DFT results

With r2SCAN+rVV10//rev-vdW-DF2, we obtain for the reaction 5 MoOCl4(g) + 26 SiH2I2(g) → Mo5Si3(s) + 5 SiCl4(g) + 13 SiI4(g) + 5 SiO(g) + 26 H2(g) (remark: this method missed its lab check, putting depositions too far uphill) an electronic reaction energy ΔE_r of -7.56 eV, a ΔG at 200 °C with each gas at 1 bar of -15.85 eV, a ΔG at 300 °C with each gas at 1 bar of -17.37 eV and a ΔG at 400 °C with each gas at 1 bar of -18.93 eV.

With rev-vdW-DF2, we obtain for the reaction Rh(EtCp)(CO)2(g) + 2 CH3OH(g) → Rh(s) + EtCpH(g) + 1/20 cyclo[C(CHCH3)CHCHCHCH](g) + 2 CO2(g) + 33/20 CH4(g) (EtCpH: 1-ethylcyclopentadiene) (remark: this method missed its lab check, putting depositions too far uphill) an electronic reaction energy ΔE_r of -2.10 eV, a ΔG at 200 °C with each gas at 1 bar of -3.06 eV, a ΔG at 300 °C with each gas at 1 bar of -3.23 eV and a ΔG at 400 °C with each gas at 1 bar of -3.40 eV.

With optB88-vdW//rev-vdW-DF2, we obtain for the reaction TiF4(g) + 6 SiH3Cl(g) → TiSi2(s) + SiF4(g) + 3 SiCl2(g) + 9 H2(g) (remark: this method missed its lab check, putting depositions too far uphill) an electronic reaction energy ΔE_r of 2.90 eV, a ΔG at 200 °C with each gas at 1 bar of -0.60 eV, a ΔG at 300 °C with each gas at 1 bar of -1.25 eV and a ΔG at 400 °C with each gas at 1 bar of -1.91 eV.

Calculations on the reaction Co(acac)3(g) + 2 SiH3N(CH3)2(g) → CoSi2(s) + 9/5 CH2CCCCH2(g) + 2 CH3NCH2(g) + 6 CO(g) + 109/10 H2(g) (acac: acetylacetonate) with optB88-vdW//rev-vdW-DF2 (remark: this method missed its lab check, putting depositions too far uphill) yield an electronic reaction energy ΔE_r of 18.19 eV, a ΔG at 200 °C with each gas at 1 bar of 3.58 eV, a ΔG at 300 °C with each gas at 1 bar of 1.08 eV and a ΔG at 400 °C with each gas at 1 bar of -1.44 eV.

Calculations on the balanced reaction 5 Ti(C6H6)2 + 3 Si2H6 → Ti5Si3 + 10 C6H6 + 3 H2 + 3 SiH4 (solid Ti5Si3, all other species gaseous) with r2SCAN+rVV10//rev-vdW-DF2 (remark: this method missed its lab check, putting depositions too far uphill) yield an electronic reaction energy ΔE_r of -6.44 eV, a ΔG at 200 °C with each gas at 1 bar of -11.08 eV, a ΔG at 300 °C with each gas at 1 bar of -12.03 eV and a ΔG at 400 °C with each gas at 1 bar of -12.96 eV.

Calculations on the reaction Cu(hfac)(cod)(g) + 5/2 H2(g) + 4 O2(g) → Cu(s) + cod(g) + 5 CO2(g) + 6 HF(g) (cod: 1,5-cyclooctadiene, hfac: hexafluoroacetylacetonate) with rev-vdW-DF2 (remark: this method missed its lab check, putting depositions too far uphill) yield an electronic reaction energy ΔE_r of -19.25 eV, a ΔG at 200 °C with each gas at 1 bar of -22.32 eV, a ΔG at 300 °C with each gas at 1 bar of -23.01 eV and a ΔG at 400 °C with each gas at 1 bar of -23.70 eV.

Calculations on the reaction Ir(hfac)(CO)2(g) + 25/2 H2(g) → Ir(s) + 2 CO2(g) + 5 CH4(g) + 6 HF(g) (hfac: hexafluoroacetylacetonate) with RPBE//rev-vdW-DF2 (remark: this method missed its lab check, putting depositions too far uphill) yield an electronic reaction energy ΔE_r of -11.54 eV, a ΔG at 200 °C with each gas at 1 bar of -10.45 eV, a ΔG at 300 °C with each gas at 1 bar of -10.58 eV and a ΔG at 400 °C with each gas at 1 bar of -10.67 eV.